Computed values

| formula | case | functional | remark | E_mix (reference: AsSbCl3I3 and AsSbBr3I3 sheets of the same type) [meV/atom] |
|---|---|---|---|---|
| As2Sb2Br3Cl3I6 | 2D sheet | revPBE | doubtful: it includes the strain energy of another functional's geometry | 0.436 |